First-principles data

## PbTe3 (space group P4/nmm), Se substituting for Te (next to 6 Te), 1 in 24
DFT-HSE06 results
density of states within about 0.4 eV of the Fermi energy: 0.358 states/eV per atom

## BaZn2Ga5 (space group Immm)
PET-MAD-S 1.6 (machine-learned potential) results
volume: 20.3 Å³/atom

## karrooite (MgTi2O5) (space group Cmcm), silver-for-titanium substitution, 1 in every 12 substituted
DFT-PBEsol results
total spin magnetic moment of the cell: 1 μ_B
largest atomic spin magnetic moment: 0.303 μ_B

## Hf6RhSn2 (space group P-62m), neutral hafnium-on-tin antisite, 27-atom supercell, referenced to the pure elements
BLYP results
remark: doubtful: it includes the strain energy of another functional's geometry
E_form: 0.68 eV

## GeSbTe3, sulfur-for-tellurium substitution (next to 1 Ge and 2 Sb) in a sheet, dopant: S, 4.17%
DFT-HSE06 results
remark: doubtful
work function: 5.16 eV

## SrCa2Mg3O6 (space group C2/m)
DFT-r2SCAN results
volume: 12.3 Å³/atom

## CoAuAgSn2 (space group P3m1), (11-20) face, 6.5 Å slab
DFT-r2SCAN results
remark: doubtful: the cells may differ in a second way, such as a distortion that only some of them made, so their differences needn't come from the stated change
E_surf: 0.67 J/m^2

## ScTaO4 (space group Pmn21), (100) surface, 5.9 Å film
DFT-r2SCAN results
E_surf: 0.58 J/m^2

## RbInP (space group C2/m), (010) surface, 4.2 Å film
optPBE-vdW results
remark: doubtful: it includes the strain energy of another functional's geometry
E_surf: 0.50 J/m^2

## La2Cu3Al (space group P6_3/mmc), neutral copper-on-aluminum antisite, 36 atoms/cell
DFT-PBEsol results
density of states within about 0.4 eV of the Fermi energy: 0.562 states/eV per atom

## ZrNbAl4 (space group F-43m), neutral aluminum vacancy, 24-atom supercell, referenced to the pure elements
optB88-vdW results
remark: doubtful: it includes the strain energy of another functional's geometry
E_form: 0.58 eV

## Nb3S4 (space group P-3m1), antimony-for-niobium substitution (site 1 of 2), 1 in every 12 substituted
r²SCAN+D3(BJ) results
density of states within about 0.4 eV of the Fermi energy: 0.343 states/eV per atom

## Fe2CoPd9 (space group P4/mmm), nickel-for-cobalt substitution, 1 in every 4 substituted
r²SCAN+rVV10 results
total spin magnetic moment of the cell: 46.19 μ_B
largest atomic spin magnetic moment: 3.567 μ_B

## GdNbO4 (space group C2/c), (110) surface, 14.4 Å film
DFT-HSE06 results
valence band maximum below the vacuum level: 6.16 eV

## LaCuAuGe2 (space group I-4m2), (100) surface, 6.4 Å film
r²SCAN+rVV10+SOC results
density of states within about 0.2 eV of the Fermi energy: 0.518 states/eV per atom

## In3GaTeSe3 (space group Pmn2_1)
r²SCAN+D3(BJ) results
lattice constant a: 4.019 Å
lattice constant b: 6.982 Å
lattice constant c: 17.13 Å